DFT results

HSEsol gives the (11-20) face of Y2ScN3 (space group P-3m1, No. 164) (8.4 Å film) a valence band maximum below the vacuum level of 3.22 eV.
LDA gives Ga substituting for Ge in GeTe2 (space group I-4) (1 in 10) (remark: doubtful: it includes the strain energy of another functional's geometry) a substitutional energy of -0.81 eV.
HSE06 gives Rh6Zn5B (space group Immm, No. 71) a density of states N(E) averaged over approximately EF ± 0.4 eV of 0.341 states/eV per atom.
HSE06 predicts that In substituting for Ru in CaRuO3 (space group Cmcm) (1 in 6) has a density of states N(E) averaged over approximately EF ± 0.4 eV of 0.258 states/eV per atom.